Calculated properties

The reaction O-MoCl4* + GeH4 → O-MoHCl3* + GeH3Cl (ligand swap with a co-reactant; following O-H* + MoCl5 → O-MoCl4* + HCl; the grafted Mo is bonded to one O of the surface) on hydroxylated α-cristobalite SiO₂(101) with 4.9 single silanols per nm² (surface supercell of 1.63 nm²) was studied in transition-state theory on RPBE//r2SCAN+rVV10 (remark: not checked against measurements), where its log10(rate/s⁻¹) per free site from the gas at 1 Torr, 100 °C equals -14.1, its log10(rate/s⁻¹) per free site from the gas at 1 Torr, 200 °C equals -10.7, its log10(rate/s⁻¹) per free site from the gas at 1 Torr, 300 °C equals -8.4 and its log10(rate/s⁻¹) per free site from the gas at 1 Torr, 400 °C equals -6.8.

Within transition-state theory on r2SCAN+rVV10, the etch step (*Si)3Si• + HCl(g) → (*Si)3SiCl + H(g) (the dangling bond taking Cl from HCl) on H-terminated Si(111) (one H per surface Si atom) (in-plane cell area of 1.15 nm²) (remark: this method missed its lab check on barriers; semilocal DFT tends to lower or remove radicals' barriers) is found to have a log10(r/s⁻¹) for barrier crossing per vacant site from the gas at 1 Torr and 25 °C of -3.0, a log10(r/s⁻¹) for barrier crossing per vacant site from the gas at 1 Torr and 250 °C of -0.1, a log10(r/s⁻¹) for barrier crossing per vacant site from the gas at 1 Torr and 600 °C of 1.7, a base-10 logarithm of the first-order rate constant in s⁻¹ for reaction of the adsorbed reactant at 25 °C of 3.0 and a base-10 logarithm of the first-order rate constant in s⁻¹ for reaction of the adsorbed reactant at 250 °C of 7.2.